DFT-r2SCAN gives HfZr2O6 [P21/c, monoclinic] a mass density of 7.20 g/cm³, a signed distance to the hull of all other phases (positive above) of 0 meV atom⁻¹ and an E_coh of 7.63 eV per atom. DFT-r2SCAN gives Mg2ZrAu [Pmc21, orthorhombic] a mass density of 6.93 g/cm³, a signed distance to the hull of all other phases (positive above) of 68 meV atom⁻¹, an E_coh of 3.48 eV per atom and a D(E_F) of 0.56 per eV per atom.